Simulation summary

CH3CH2OH(ads) on Mo(110) with an initial EtCp coverage of 2.3 per nm², slab cell with a surface area of 1.75 nm² / optB88-vdW//rev-vdW-DF2 (remark: the same calculation in rev-vdW-DF2 missed its lab check on clean surfaces; the clean surface's cell may differ in width; it binds differently on the clean surface) / change in adsorbate binding energy from the clean surface (positive = weakened, negative = strengthened): 0.39 eV
bare bixbyite In2O3(111), Si atom (in ClH2Si; bonded to 2 H and Cl, and to O of the surface) of reacted SiH2Cl2 (split into ClH2Si (on O) and Cl (on In)), coverage 0.56 per nm² / PBEsol ΔSCF on r2SCAN+rVV10 geometries (remark: not checked against measurements; other products may be lower) / Si 2p3/2 core-level shift relative to Si bonded to 2 H and 2 Cl in gas-phase SiH2Cl2: -1.20 eV
α-cristobalite SiO2(101) with a single-silanol density of 4.9 nm⁻², band of the bend of OH bonded to Si (mixed with the Si-O stretch of OH bonded to Si; motion of the slab's own bonds; one mode per cell) at the reacting site before the step O-MoCl4* + H2S → O-MoCl3(SH)* + HCl (earlier: MoCl5 binds at O-H and loses Cl as HCl), 1.6 nm² per periodic cell / r2SCAN+rVV10 / share of the assigned vibration in the band: 61 %
amorphous Ga-Zn oxide (Ga:Zn = 1:2), O atom (of those within 4 Å) whose 1s level changes most at an O vacancy (charge +2) / r2SCAN with a full core hole (remark: such values missed their lab check; a learned potential made the glass; most sites include a lasting rearrangement of the glass) / edge-onset shift ΔE in the O K-edge absorption spectrum versus the same atom in the defect-free host, highest of 31 sites: 0.87 eV / variability (1 SD) of the O K-edge absorption threshold shift across 31 sites: 0.47 eV / average defect-induced shift in the oxygen K-edge absorption onset over the 5 sites with 2 Ga and 1 Zn bonded neighbours, each referenced to the same atom without the defect: 0.09 eV / average defect-induced shift in the oxygen K-edge absorption onset over the 4 sites with 2 Ga and 2 Zn bonded neighbours, each referenced to the same atom without the defect: 0.10 eV / average defect-induced shift in the oxygen K-edge absorption onset over the 6 sites with 1 Ga and 2 Zn bonded neighbours, each referenced to the same atom without the defect: -0.48 eV / average defect-induced shift in the oxygen K-edge absorption onset over the 10 sites with 1 Ga and 3 Zn bonded neighbours, each referenced to the same atom without the defect: 0.02 eV
fluorinated monoclinic HfO2(-111) with a surface F density of 18.3 × 10¹⁴ cm⁻², surface Hf atom (bonded to 4 F and 4 O; 2.2 Å below the adsorbate-free surface's top heavy atom) beside intact adsorbed PH3, at a coverage of 0.76/nm² / r2SCAN+rVV10 (remark: the surface is metastable, as it has a lower form; a bond of the surface opens) / minimum bond distance r_min(Hf–F): 1.90 Å / maximum Hf–F bond length: 2.22 Å / minimum bond distance r_min(Hf–O): 2.10 Å / maximum Hf–O bond length: 2.40 Å
ligand exchange [Bi(H2O)8]³⁺ + Br⁻ → [BiBr(H2O)7]²⁺ + H2O in water / r2SCAN-D4/SMD//B3LYP-D4 with 12 explicit outer waters (remark: the same calculation in ωB97M-V/SMD missed its lab check; the method's mean absolute error on like measurements is 2.9 log units) / log10 of the stability constant at 25 °C: -0.5
the product complex of the gas-phase protolysis Al(CH3)2Cl + HBr → Al(CH3)2Br + HCl, singlet / PBE0-D3(BJ)//ωB97X-D3(BJ) (remark: not checked against measurements) / enthalpy minus the summed enthalpies of the isolated reactants, all at 298 K: -30.6 kJ/mol
Ta(110) with a terrace F coverage of 3.3 nm⁻², etch step *TaF3 + *F → TaF4(g) (the Ta is an adatom, and takes F from the terrace), 1.23 nm² slab cell / RPBE//r2SCAN+rVV10 (remark: not checked against measurements; a lower path may exist) / reverse barrier from the adsorbed products: 0.64 eV
Si2H6 adsorbed on Si-terminated NbSi2(10-12) precovered with 16.3 F per nm², 1.53 nm² cell / rev-vdW-DF2 (remark: this method missed its lab check on clean surfaces; the surface itself rearranges; it may split as it lands; the layer has a lower arrangement that the search missed; may include a further rebuilding of the surface) / ΔE_ads (negative for stable adsorption): -0.31 eV
amorphous Ta2O5 with a surface OH density of 4.7 nm⁻², O atom (bonded to Mo, and to Ta of the surface) of intact adsorbed MoO2Cl2, at a coverage of 0.79/nm² / r2SCAN ΔSCF on r2SCAN+rVV10 geometries (remark: its lab check passed, but had no case like this; one small patch, and a learned potential made the glass; the surface is metastable, as it has a lower form) / O 1s binding energy (referenced to the vacuum level of the adsorbate-free surface, calibrated to one measured line): 535.64 eV / binding energy offset of the oxygen 1s photoemission peak from the substrate's own peak: 0.41 eV / O 1s core-level shift excluding final-state screening, relative to the same line of the substrate: 0.71 eV / final-state component of the O 1s CLS (referenced to the substrate line): -0.30 eV
layered hexagonal (held flat) AlN with In on 4.17% of the cation sites and Y on 4.17% of the cation sites, stress-free, one quasi-random Al44In2Y2N48 cell / r2SCAN+rVV10 / mean Bader net atomic charge on aluminum: 2.52 e / mean Bader net atomic charge on indium: 1.64 e / mean Bader net atomic charge on yttrium: 1.96 e / mean Bader net atomic charge on nitrogen: -2.46 e
diffusion of subsurface O toward the Ru(10-11) surface, 3 O adatoms per cell (4.5 per nm²), the least tightly bound one going from its lowest-energy absorbed state 2.15–4.3 Å deep to the lowest-energy one up to 2.15 Å deep, the rest staying on the surface / r2SCAN+rVV10 on rescaled rev-vdW-DF2 geometries (remark: not checked against measurements) / overall classical barrier height (ZPE excluded): 1.57 eV
CHCCHCCF2* dissociating to CCCHCCF2* + H* on Al/Cu-terminated θ-CuAl2(101) / harmonic transition-state theory on r2SCAN+rVV10//rev-vdW-DF2 (remark: the same calculation in rev-vdW-DF2 missed its lab check on barriers; the surface itself rearranges) / log10 of the rate constant of the forward reaction in s⁻¹ at 200 °C: 2.5 / log10 of the rate constant of the forward reaction in s⁻¹ at 300 °C: 4.5 / log10 of the rate constant of the forward reaction in s⁻¹ at 400 °C: 5.9 / log10 of the reverse reaction rate per site in s⁻¹ at unit coverages and 300 °C: 3.9 / log10 of the reaction probability per incident gas molecule at 300 °C: 0.0
4H-SiC(0001), with one H on each top Si atom, after replacing 6.1 H per nm² by Cl, 0.98 nm² cell / r2SCAN+rVV10 (remark: on the hexagonally stacked one of this polytype's two terraces) / ⟨q_Bader⟩ before modification, surface Si sites taking up 1 added Cl: 2.87 e / mean atoms-in-molecules (AIM) Bader charge after the modification for surface Si having 1 added Cl in its coordination shell: 2.93 e / pre-modification average Si–C back-bond distance (bonds that remain unbroken) at surface Si sites that bind 1 added Cl: 1.879 Å / mean interatomic distance along intact Si–C back bonds in the modified surface, for surface Si binding 1 added Cl: 1.874 Å
regular Si-O bond adjacent to the Al2O3/Si(001) interface, 0.0 Å into the Si from interface 1, the upper (001) face of Si against Al2O3, total charge 0, reaction: Si-O + HF → Si-F + H-O / HISS (remark: one path at one site in one model; not checked against measurements) / E_IS − E(site⁰) − E(HF, gas): -0.45 eV / E_TS relative to neutral site + HF(g): 2.08 eV / energy change from the isolated neutral site and gaseous HF to the final state: 0.99 eV
clean C54-TiSi2(001) slab, surface Ti atom (bonded to 7 Si, and to O of the adsorbate; 0.1 Å above the adsorbate-free surface's top heavy atom) beside intact adsorbed SiMe3(OMe), at a coverage of 0.64/nm² / RPBE ΔSCF on r2SCAN+rVV10 geometries (remark: its lab check passed, but had no case like this; the thin slab distorts; the surface is metastable, as it has a lower form; at best metastable, as a reacted form is lower; a bond of the surface opens) / binding energy offset of the titanium 2p3/2 photoemission peak from the substrate's own peak: 0.68 eV
GaN(0001), with three Cl for every four top Ga atoms, etch step *GaCl + HCl(g) → *GaCl-Cl + H (on 1 N), where Cl is shared with Ga and Ga (HCl splitting its H-Cl bond), at a site where one Ga atom starts bonded to N at 1.94, N at 1.95, N at 1.97, Cl at 2.17 Å, 1.05 nm² cell / RPBE//r2SCAN+rVV10 (remark: not checked against measurements; the polar slab has an unscreened field) / adsorption energy of the unreacted molecule (negative = exothermic): 0.05 eV / energy change from the separated reactants to the product: 2.03 eV
α-Ga2O3 (R-3c) with F on 4.17% of the O sites (2.6×10²¹ cm⁻³), periodic array of neutral dopants, at the undoped r2SCAN lattice, no spin-orbit coupling / DFT-r2SCAN (remark: not checked against measurements) / Fermi level referenced to the CBM in the charged, jellium-compensated undoped cell with as many conduction electrons: 1.813 eV
reaction H2* + Cl* → HCl* + H* on Si-terminated PtSi(011) (axes b < a < c) precovered with 6.3 Cl per nm², slab cell with a surface area of 1.58 nm² / RPBE//rev-vdW-DF2 (remark: not checked against measurements; the layer rearranges into a higher form than its reference, and a lower one may exist; the surface itself rearranges) / reaction energy for separately adsorbed reactants and products: -0.30 eV
Ta2N (ditantalum nitride) (P-3m1, #164), free-standing [2-1-10] nanowire (d = 0.81 nm), 12-atom Ta8N4 repeat unit, axial transport at 300 K / DFT-r2SCAN (remark: not checked against measurements; magnetic here, unlike the bulk, perhaps spuriously) / conductance in the ballistic limit (Fermi energy shifted by -0.2 eV): 3.30 G₀ / conductance in the ballistic limit (Fermi energy shifted by -0.1 eV): 2.51 G₀ / conductance in the ballistic limit (Fermi energy shifted by +0.1 eV): 2.64 G₀ / conductance in the ballistic limit (Fermi energy shifted by +0.2 eV): 4.46 G₀
Pd2Si (palladium silicide) (P-62m, #189), Fe2P prototype, fully relaxed shear in the (01-10)[0001] slip system / DFT-r2SCAN (remark: past the first instability in r2SCAN) / ΔV/V_0 at shear strain γ = 10.5%: 0.8 % / ΔV/V_0 at shear strain γ = 14%: 1.5 % / ΔV/V_0 at shear strain γ = 15.8%: 1.9 % / ΔV/V_0 at shear strain γ = 16.7%: 2.1 % / ΔV/V_0 at shear strain γ = 17.5%: 2.3 % / ΔV/V_0 at shear strain γ = 17.9%: 2.9 %
nitrogen substituting for oxygen near the interface of amorphous Al2O3 on amorphous InGaZn4O7, distance to interface 1 = 0.8 Å, in a-Al2O3, nearest neighbors 2 × Al, 1 × Zn / DFT-HSE06 (remark: one site in one model; shallow levels aren't counted) / thermodynamically stable charge state with E_F at the valence band maximum of amorphous InGaZn4O7: 1 e / stable charge state with the Fermi level at the conduction band minimum of a-InGaZn4O7: -1 e
substitutional As at a Si site of the coincidence interface joining Si-terminated CoSi2(111) to N-terminated wurtzite AlN(000-1), substituting on the most compressed Si site, one solute atom per 1.10 nm², matched at 9:13 surface cells, rotated by 13.9°, AlN strained by 0.7% and 0.7% / DFT-r2SCAN (remark: not checked against measurements; an idealized interface, with no sites tried inside the AlN) / segregation energy relative to a substitutional site in bulk CoSi2 (negative = favorable segregation): 0.76 eV
a P vacancy near the interface of Al2O3 on In-terminated InP(001), 7.9 Å into the InP from interface 2, the lower cation-terminated (001) face of InP against Al2O3, at a site bonded to 4 In / DFT-HSE06 (remark: one site in one model; a metastable level; this method missed its lab check) / E_t − E_v (+2/+1), a-Al2O3: 1.40 eV / conduction band minimum of amorphous Al2O3 minus the (+2/+1) charge transition level: 4.04 eV / Fermi level position above the InP VBM where the stable charge state changes between +1 and 0: 1.14 eV / (+1/0) charge transition level below the CBM of InP: 0.18 eV / E_t − E_v (+1/0), a-Al2O3: 2.38 eV / conduction band minimum of amorphous Al2O3 minus the (+1/0) charge transition level: 3.05 eV